DFT results

## MoPtNi2 (Pmm2)
MACE-MPA-0 (machine-learned potential) results
B_0: 235 GPa

## RuPdCuGa (Pmmm)
PET-OMAD-S (machine-learned potential) results
B_0: 189 GPa

## Hf4AlN2Te (P-6m2)
DFT (PBEsol) results
B_0: 160 GPa

## Sr4SiGeO8 (F222)
HSE06 hybrid DFT results
B_0: 87 GPa

## Ru2PtGa4 (I4/mmm)
HSE06 hybrid DFT results
B_0: 183 GPa

## InPd (Pm-3m)
r2SCAN meta-GGA results
B_0: 134 GPa

## In2Ga3Al2Sb7 (R3m)
DFT (PBEsol) results
B_0: 49 GPa

## BaAlGaO4 (Cc)
HSE06 hybrid DFT results
B_0: 84 GPa

## ZnCuSnSiAs4 (I-4)
DFT (PBEsol) results
B_0: 71 GPa

## gallium niobate (GaNbO4) (Pnc2)
PET-OMAD-S (machine-learned potential) results
B_0: 180 GPa

## SrAl2SnO6 (R3)
DFT (PBEsol) results
B_0: 163 GPa

## CaLaRh2 (Fm-3m)
DFT (PBEsol) results
B_0: 90 GPa

## SrZn2P2 (I4/mmm)
MACE-MPA-0 (machine-learned potential) results
B_0: 51 GPa

## In2Al2GaN4As (Imm2)
SevenNet-l3i5 (machine-learned potential) results
B_0: 113 GPa

## ZrPbTe (P4/nmm)
DFT (PBEsol) results
B_0: 85 GPa

## MnSn4 (Im-3m)
MACE-MPA-0 (machine-learned potential) results
B_0: 44 GPa

## Hf5Ni (P4/mmm)
MACE-MPA-0 (machine-learned potential) results
B_0: 109 GPa

## Sc2Ni3Pt (R-3m)
SevenNet-l3i5 (machine-learned potential) results
B_0: 152 GPa

## MgLaNi2P2 (P-3m1)
SevenNet-l3i5 (machine-learned potential) results
B_0: 129 GPa

## AuInSn (R-3m)
MACE-MPA-0 (machine-learned potential) results
B_0: 60 GPa

## Sc3GaSe4Te2 (C2)
DFT (PBEsol) results
B_0: 42 GPa

## Ta3Nb3S4 (Amm2)
rVV10 results
B_0: 79 GPa

## Ga5Al3P8 (P3m1)
PET-OMat-S (machine-learned potential) results
B_0: 79 GPa

## AgGaP2S6 (C2)
rVV10 results
B_0: 34 GPa